Simulation summary

At the DFT (PBEsol) level, an isolated sheet of Bi$_{2}$SeTe$_{2}$ (strained +0.8% along both in-plane axes) shows a mean electron mass of 0.09 electron masses.
According to r2SCAN meta-GGA, rhombohedral ordered Ge$_{0.3}$Si$_{0.7}$ (space group R3m) has a mean electron mass of 0.26 electron masses.
At the DFT (PBEsol) level, BaSrHf2O6 (space group P4/mmm) shows a mean electron mass of 0.46 electron masses.
At the LAK level, ordered CdSe0.25S0.25Te0.5 (space group Pm, #6) shows a mean electron mass of 0.13 electron masses.
According to PBE+D3(BJ), monoclinic O$_{8}$Sn$_{3}$Zn$_{2}$ (space group C2/m) (external pressure of 3 GPa) has a mean electron mass of 0.21 electron masses.
At the DFT (PBE) level, tetragonal AlNbO$_{6}$Pb$_{2}$ (space group I4mm) (ordering with Amm2 symmetry, 100% of pairs unlike) shows a mean electron mass of 0.62 electron masses.
At the PBE+D3(BJ) level, tetragonal HgS$_{2}$Se$_{2}$SiZn (space group P$\bar{4}$) (under biaxial strain of -1.5% in the (110) plane) shows a mean electron mass of 0.18 electron masses.
At the DFT (PBEsol) level, HfSnTe4 (space group I-4) (+2.4% biaxial strain in the (001) plane, other dimensions held) (remark: doubtful: the gap is so narrow that the bands may be inverted) shows a mean electron mass of 0.62 electron masses.